Calculated properties

Compound; Case; Method; Remark; Core-level Pd 3d5/2 binding energy (from the Fermi level, calibrated to one measured line) [eV]; Core-level Pd 3d5/2 binding-energy shift (relative to the substrate's own line) [eV]; Initial-state part of the Pd 3d5/2 shift (relative to the substrate's own line) [eV]; Final-state (screening) part of the Pd 3d5/2 shift (relative to the substrate's own line) [eV]
adsorbate-free Pd(111); "surface Pd atom (bonded to 9 Pd, and to Ti of the adsorbate; 0.1 Å above the adsorbate-free surface's top heavy atom) beside the adsorbed product of the step Ti(NMe2)4 → Ti(NMe2)3* + NMe2*, coverage 0.95 per nm²"; r²SCAN ΔSCF on r²SCAN+rVV10 geometries; "its lab check passed, but had no case like this; the product may have lower forms"; 335.76; 0.67; 0.16; 0.51